Simulation summary

[PET-OMat-S (machine-learned potential)] rhombohedral BiRhF6 (R-3, #148), substitutional hafnium on the bismuth site, 1 out of 4: substitution energy = -5.74 eV
[PBEsol+SOC] Cu2Sn3, (0001) thin film, thickness ≈ 13 Å: density of electronic states g(E) within roughly 0.2 eV on either side of the Fermi level = 0.516 states/eV per atom
[WC] Ca2Pd6Sn (P-3m1): theoretical band-gap energy = 0.00 eV
[BEEF-vdW] rhombohedral MnCo2Al4 (R-3m, #166): density of electronic states g(E) within roughly 0.4 eV on either side of the Fermi level = 0.467 states/eV per atom, maximum local spin moment = 2.770 Bohr magnetons
[r²SCAN] monoclinic Sr2ZnGa2 (C2/m, #12), (010) facet, 7.1 Å thick film: vacuum work function = 3.31 eV
[HLE17] tetragonal Y3Au2Ga (P4/mmm, #123), substitutional calcium on the yttrium site (next to 4 Au and 4 Ga), 1 out of 12: density of electronic states g(E) within roughly 0.4 eV on either side of the Fermi level = 0.782 states/eV per atom
[HSE12s] WC-type ZrSe (P-6m2): density of electronic states g(E) within roughly 0.4 eV on either side of the Fermi level = 0.098 states/eV per atom
[GGA-PBEsol] TaGe2 (P6222), (11-20) surface, 4.1 Å film: theoretical band-gap energy = 0.00 eV [experimental value: bulk TaGe2 (C40, P6222): band gap = 0 eV (a metal, no gap)]
[HSEsol] monoclinic Sc4SiTe3 (P2/c, #13), neutral antisite scandium on the tellurium sublattice (site 2 of 3), 32-atom supercell: density of electronic states g(E) within roughly 0.4 eV on either side of the Fermi level = 0.442 states/eV per atom
[r²SCAN] rhombohedral HfTi4C2N3 (R3m, #160): unit-cell parameter a = 3.069 Å, lattice constant c = 37.52 Å
[PET-MAD-S 1.6 (machine-learned potential)] trigonal Sc2Hf3N4 (P-3m1, #164), (10-10) facet, 11.0 Å thick film: surface energy per unit area = 2.84 J m-2
[r²SCAN] Cd3SnTe4 (I-42m), neutral Sn vacancy, 32-atom cell (remark: doubtful: the moment doesn't fit the electron count, so bands are partly filled on this k-mesh): net μ_spin per cell = 0.501 Bohr magnetons, maximum local spin moment = 0.066 Bohr magnetons
[PBEsol+DMFT] V6AlGe (Pm-3), As substituting for Ge, 1 in 4: largest paramagnetic-state d-shell local moment at long times = 0.390 Bohr magnetons, largest instantaneous d-shell magnetic moment = 1.913 Bohr magnetons
[r²SCAN] trigonal Mg4Rh2Ag3 (P-3m1, #164): volume = 16.2 Å3/atom
[r²SCAN] ReB2-type tungsten diboride: ΔEf = -0.36 eV atom⁻¹
[GGA-PBEsol] cubic AcOH (F-43m, #216): ΔEf = -2.21 eV atom⁻¹
[PBEsol+DMFT] tetragonal Ni8Ge (I4/mmm, #139), substitutional iron on the nickel site (next to 1 Ge and 11 Ni), 1 out of 24: largest paramagnetic-state d-shell local moment at long times = 2.440 Bohr magnetons, largest instantaneous d-shell magnetic moment = 2.693 Bohr magnetons
[MACE-MPA-0 (machine-learned potential)] Ba2Ti3Se8 (C2/m): modulus of rigidity (Hill average) = 10.96 GPa, aggregate Young's modulus Y (VRH) = 29.78 GPa, Hill-averaged Poisson ratio = 0.358, vL (polycrystal) = 3.264 km/s, transverse elastic wave velocity in the polycrystal = 1.534 km/s, ΘD (elastic) = 167.7 K
[HSE] hexagonal BaHfAs2 (P63/mmc, #194), (11-20) facet, 6.0 Å thick film: theoretical band-gap energy = 0.00 eV
[MS1] rhombohedral Sc7CBr12 (R3, #146), substitutional chlorine on the bromine site (site 3 of 4), 1 out of 24 (remark: doubtful: it includes the strain energy of another functional's geometry): substitution energy = -0.46 eV
[DFT-LDA] Mn2AlSi (P4/mmm), (110) surface, 8.1 Å film: density of electronic states g(E) within roughly 0.2 eV on either side of the Fermi level = 0.657 states/eV per atom, spin polarisation near the Fermi level = -19.08 %, maximum local spin moment = 2.724 Bohr magnetons
[mTASK] rhombohedral Te2As2Se (R-3m, #166), 2D form, 3-layer stack: ionization potential = 4.51 eV
[GGA-PBEsol] orthorhombic Fe2CoNi3 (Cmmm, #65), (010) facet, 20.9 Å thick film: vacuum work function = 4.81 eV
[SOGGA] trigonal PdAu2Cu4Sn5 (P3m1, #156), substitutional manganese on the copper site (site 1 of 4), 1 out of 12 (remark: doubtful: it includes the strain energy of another functional's geometry): substitution energy = 0.51 eV
[GGA-PBEsol] trigonal MnFe4Co (P3m1, #156): second-order elastic constant C33 = 641.2 GPa, second-order elastic constant C44 = 167.8 GPa, Hill-averaged Poisson ratio = 0.253, vL (polycrystal) = 7.757 km/s, transverse elastic wave velocity in the polycrystal = 4.462 km/s, ΘD (elastic) = 687.1 K
[GGA-PBEsol] monoclinic MgCdZn2Si2O8 (Pm, #6): bulk elastic modulus = 188 GPa
[r2SCAN+D3(BJ)-ATM] monoclinic BTO (P21/m, #11), substitutional scandium on the barium site, 1 out of 6: net μ_spin per cell = 1 Bohr magnetons, maximum local spin moment = 0.393 Bohr magnetons
[r²SCAN] orthorhombic Sr2CdSb2 (Cmc21, #36), (010) facet, 8.8 Å thick film: conduction band minimum below the vacuum level = 2.16 eV
[r²SCAN] tetragonal LaPdNiSb2 (P4/nmm, #129): density of electronic states g(E) within roughly 0.4 eV on either side of the Fermi level = 0.416 states/eV per atom
[N12] tetragonal Ta2Nb5 (I4/mmm, #139), (110) facet, 11.6 Å thick film: density of electronic states g(E) within roughly 0.2 eV on either side of the Fermi level = 1.430 states/eV per atom
[r2SCAN+D3(BJ)-ATM] tetragonal Sc3Pd12Sn (P4/mmm, #123), neutral palladium monovacancy (site 2 of 5), 32-atom supercell: density of electronic states g(E) within roughly 0.4 eV on either side of the Fermi level = 0.528 states/eV per atom
[GGA-PBEsol] monoclinic Ga2TaNbO8 (P2, #3): volume = 10.6 Å3/atom